RPBE on r2SCAN geometries gives Au_i in amorphous Ti38B25N37 (relaxed from the largest voids, mean over sites) (remark: not checked against measurements; a learned potential made the glass) a solution energy (against bulk Au) of 2.02 eV.